Calculated properties

[r²SCAN] Sr3Sc4O9 (R3, #146): net moment = 0.00 μB/atom
[r2SCAN+U] Ni2SnO4 (Fd-3m, #227): net moment = 0.00 μB/atom
[r²SCAN] rubidium hexaboride (RbB6) (Pm-3m, #221): net moment = 0.00 μB/atom
[r²SCAN] ScAsTe (P4/nmm, #129): net moment = 0.00 μB/atom
[r²SCAN] Ti2MnFe3 (P63/mmc, #194): net moment = 1.16 μB/atom
[r2SCAN+rVV10] silver hexafluorotantalate (AgTaF6) (P42/mcm, #132): net moment = 0.00 μB/atom
[r2SCAN+U] PbNiF6 (R-3): net moment = 0.00 μB/atom
[r²SCAN] PrPdSn (Pnma, #62) (remark: 4f moments left out): net moment = 0.00 μB/atom
[r²SCAN] Sc6Ni2Ru (Immm, #71) (remark: the magnetic order is undecided): net moment = 0.06 μB/atom
[r²SCAN] SrMg4Ge3 (P4/mmm, #123): net moment = 0.00 μB/atom
[r²SCAN] ditantalum silicide (Ta2Si) (I4/mcm, #140): net moment = 0.00 μB/atom
[r²SCAN] gallium vanadate (GaVO4) (P-1, #2): net moment = 0.00 μB/atom